Crystal; Space group; System; Functional; Density of electronic states g(E) within roughly 0.4 eV on either side of the Fermi level [states/eV per atom]; E(ε) − E(0) [meV/atom]; Mean in-plane stress σ∥ (positive = tensile) [GPa]
O₄₉W₁₈; P2/m, #10; biaxial ε∥ = +0.75%, (001) plane; HSE12; 0.144; 2.311; 3.838